Compound, Symmetry, Case, Theory, Remark, Result
Br1 Cl1 Ti1, "P4/nmm, tetragonal", -, DFT-LDA, -, volume 20.2 Å³/atom
Al2SeS, P3m1, "sheet, 4 layers", DFT-LDA, -, theoretical energy band gap 1.38 eV
Hf3 N8 Nb4 Zr1, "P6̄m2, hexagonal", "substitutional O impurity at the N site (O_{N}) (next to 3 Hf and 3 Nb), site fraction 1/16", GGA-PBEsol, -, ΔE_sub -1.00 eV
Cd3SeTe2, Imm2, "(100) surface, 9.0 Å film", HSE06@PBE, -, theoretical min. direct gap 2.160 eV
(101̄0) 2H-copper(I) gallium oxide surface, -, thickness t = 12.7 Å, PET-MAD-S 1.6 (machine-learned potential), -, surface energy per unit area 0.87 J m-2
SnGeCSi2, Cm, -, MS2, -, average DOS within approximately ±0.4 eV of the Fermi level 0.237 states/eV per atom
TiNbCu2, P2/m, "(100) surface, 9.6 Å film", GGA-PBEsol, -, work function φ 3.88 eV
SnGe2SeTe2, P3m1, "Sb substituting for Te (3-fold site), 1 in 8", revTPSS, -, theoretical widest DOS gap near the Fermi level EF 0.330 eV; theoretical gap between the highest occupied and lowest unoccupied levels 0.000 eV
Zn3InAlO6, R3m, "neutral O vacancy (site 3 of 6), 33-atom cell, from the pure elements", DFT-LDA, doubtful: it includes the strain energy of another functional's geometry, E_f 5.50 eV
lead metaantimonate (PbSb₂O₆), "P3̄1m, trigonal", "substitutional Sn impurity at the Sb site (Sn_{Sb}), site fraction 1/12", r²SCAN, -, cell length a 5.333 Å; unit cell dimension c 5.319 Å; mean dopant–neighbour distance over the 6 closest atoms 2.067 Å; change in average atomic volume -1.111 %
Ge1 Mg2 O6 Sn1, "R3, rhombohedral", -, MACE-MPA-0 (machine-learned potential), -, bulk elastic modulus 174 GPa
Hf1 N6 W5, "P3̄1m, trigonal", -, GGA-PBE, -, average DOS within approximately ±0.4 eV of the Fermi level 0.420 states/eV per atom
Ti3CN2, C2/m, "(100) surface, 9.0 Å film", GGA-PBEsol, -, work function φ 3.73 eV
aluminium arsenide (AlAs), -, "slab model of the (110) surface, thickness: approx. 14 Å", GGA-PBEsol, -, cell length a 4.017 Å; unit cell dimension b 5.681 Å; mean nearest-neighbour (NN) spacing 2.445 Å; thickness between the outermost atoms 12.50 Å
In1 La2 O6 Sc1, "P2₁/c, monoclinic", -, GGA-PBEsol, -, heat of formation -3.09 eV/atom
Al1 Co2, "P3̄m1, trigonal", "neutral Al monovacancy (V_{Al}), 36 atoms/cell", GGA-PBEsol, -, largest displacement magnitude among host-lattice atoms 0.131 Å